Computed values

Q: What does DFT (r2SCAN) give for BaCa8La2Y2Hf16Cu6Te12Se [P4/mmm]?
A: The net magnetic moment is 0.0 μB per atom.

Task: estimate the DFT (r2SCAN) result for BaInI3 (barium indium iodide) [P63/m].
Answer: net magnetic moment 0.0 μB per atom

Q: What does DFT (r2SCAN) give for YNi4In [P63mc]?
A: The net magnetic moment is 0.0 μB per atom.

Q: What does DFT (r2SCAN) give for HfTaWC3 (hafnium tantalum tungsten carbide) [P63mc]?
A: The net magnetic moment is 0.0 μB per atom.